Calculated properties

1. amorphous In-Zn mixed oxide with a molar In-to-Zn ratio of 1:3, O atom (bonded to 1 In and 3 Zn; 3.40 Å from the defect) at an O vacancy holding one H (charge +1; as H on metal; the missing O was bonded to 1 In and 3 Zn; nearest metals Zn at 1.9 Å, Zn at 2.0 Å, In at 2.3 Å, Zn at 2.4 Å and Zn at 3.1 Å): DFT (r2SCAN) (remark: not checked against measurements; a learned potential made the glass; without the cell's charged background, about 0.2 eV higher per unit of positive charge; with the core hole its sign may differ) initial-state O 1s core-level shift (CLS) from the mean O binding energy in the defect-free film 0.08 eV, initial-state oxygen 1s core-electron binding energy minus that of the same atom without the defect 0.06 eV
2. amorphous In2O3, O atom (bonded to 3 In; 2.75 Å from the defect) at interstitial H (charge +1; as a hydroxyl; nearest metals In at 2.7 Å, In at 2.7 Å, In at 2.7 Å, In at 2.8 Å and In at 2.9 Å): DFT (r2SCAN) (remark: not checked against measurements; a learned potential made the glass; without the cell's charged background, about 0.2 eV higher per unit of positive charge; with the core hole its sign may differ) initial-state O 1s core-level shift (CLS) from the mean O binding energy in the defect-free film 0.03 eV, initial-state oxygen 1s core-electron binding energy minus that of the same atom without the defect 0.06 eV
3. amorphous 1:3:2 indium-gallium-zinc oxide, O atom (bonded to 2 In, 1 Ga and 1 Zn; 3.50 Å from the defect) at an O vacancy (charge +2; the missing O was bonded to 2 In, 1 Ga and 1 Zn; nearest metals Ga at 2.1 Å, In at 2.3 Å, Zn at 2.5 Å, In at 2.7 Å and Ga at 3.6 Å): DFT (r2SCAN) (remark: not checked against measurements; a learned potential made the glass; includes a lasting rearrangement of the glass; without the cell's charged background, about 0.2 eV higher per unit of positive charge; with the core hole its sign may differ) initial-state O 1s core-level shift (CLS) from the mean O binding energy in the defect-free film 0.16 eV, initial-state oxygen 1s core-electron binding energy minus that of the same atom without the defect -0.10 eV
4. a-InGaZnO4 (cooling rate 3 K/ps), O atom (bonded to 1 In and 3 Zn; 3.03 Å from the defect) at an O vacancy holding one H (charge -1; as H on metal; the missing O was bonded to 2 In and 1 Zn; nearest metals Zn at 1.4 Å, Ga at 1.5 Å, In at 2.4 Å, Zn at 2.9 Å and Zn at 3.5 Å): DFT (r2SCAN) (remark: not checked against measurements; a learned potential made the glass; metals trap two of the electrons, and in HSE06 such forms are almost never as stable as charge +1; without the cell's charged background, about 0.2 eV higher per unit of positive charge; with the core hole its sign may differ) initial-state O 1s core-level shift (CLS) from the mean O binding energy in the defect-free film -0.14 eV, initial-state oxygen 1s core-electron binding energy minus that of the same atom without the defect 0.15 eV